Simulation summary

Compound, Space group, Case, Theory, Density of states within about 0.4 eV of the Fermi level [states/eV per atom]
Pa₃P₄, I-43d, -, OFR2, 1.407
NiSb₂, Pa-3, -, HSE12s, 0.270
WAs₂, C2/m, "bismuth incorporated on the arsenic sublattice (Bi_As) (8-fold site), substitution level 1/24", vdW-DF-cx, 0.417
Lu₃Pd₄, R-3, "copper incorporated on the palladium sublattice (Cu_Pd) (site 2 of 3), substitution level 1/16", GGA-PBEsol, 0.493
PtPdNi2Si2, P4mm, "neutral Si-on-Pt antisite, 24-atom cell", TASK, 0.287
SrMg₄Ge₃, P4/mmm, -, GGA-PBEsol, 0.201
ZrIrSi, Pnma, -, r²SCAN+SOC, 0.499
Au5Sn, R32, "Ta substituting for Au (next to 10 Au and 2 Sn), 1 in 20", optB86b-vdW, 0.360